AM05 predicts that CoNbSi [Pnma, #62] (remark: doubtful: it includes the strain energy of another functional's geometry) has a formation energy of -0.84 eV/atom.